AlDy₂Ir₃ in R3̄m, (202̄5) surface plane / r2SCAN meta-GGA / electron work function: 3.7 eV
Al₃Be in Pm3̄m, (110) surface plane / DFT (PBEsol) / electron work function: 4.2 eV
Sb₂Sn in P4/mmm, (201) surface plane / r2SCAN+rVV10 / electron work function: 4.3 eV
B2 AlRu in Pm3̄m, (310) surface plane / r2SCAN meta-GGA / electron work function: 4.2 eV
Nb₅Si₃ in I4/mcm, (112) surface plane / r2SCAN meta-GGA / electron work function: 3.7 eV
Tc4C in R-3m, (0001) surface / r2SCAN meta-GGA / electron work function: 4.4 eV
ErHg2Cd in Fm-3m, (110) surface / DFT-LDA / electron work function: 4.4 eV
CaInZn₁₀ in I4₁/amd, (110) surface plane / r2SCAN meta-GGA / electron work function: 4.0 eV
Al₄CaGe₂Ni in R3̄m, (101̄4) surface plane, treated as non-magnetic / r2SCAN meta-GGA / electron work function: 4.1 eV
MoZr₅ in C2/m, (111) surface plane / r2SCAN meta-GGA / electron work function: 3.1 eV
TiNiSb in F-43m, (110) surface, no spin / DFT-LDA / electron work function: 4.6 eV
Au₂Zn₃ in P3̄m1, (101̄0) surface plane / r2SCAN+rVV10 / electron work function: 4.2 eV